| Formula | Space group | System | Functional | E$_{vac}$ − E$_{CBM}$ [eV] | measured |
|---|---|---|---|---|---|
| lithium gallium sulfide | P$\bar{3}$m1 | (10$\bar{1}$0) surface plane, 9.2 Å film | PW91 | 4.74 | - |
| Y$_{2}$ScInN$_{4}$ (yttrium scandium indium nitride) | P4mm | (1 1 0) surface plane, 7.1 Å film | PBEsol | 2.52 | - |
| Cd2AsCl | P3m1 | (11-20) surface, 4.4 Å film | PBEsol+D3(BJ) | 3.72 | - |
| diamond cubic silicon | - | (1 1 1) surface plane, 12.6 Å film, hydrogen-capped | PBE | 3.78 | - |
| sodium bismuth sulfide | R$\bar{3}$m | (11$\bar{2}$0) surface plane, 6.0 Å film | HSE06@PBE | 3.82 | - |
| ZnBi2Te4 | R-3m | sheet, 1 layer | PW91 | 4.49 | - |
| B1 yttrium mononitride | - | (1 1 0) surface plane, 8.6 Å film | HSE06 | 2.29 | - |
| rock-salt cesium iodide | - | (0 0 1) surface plane, 7.8 Å film | r2SCAN+D4 | 1.06 | CsI (Pm-3m): electron affinity = 0.1 eV |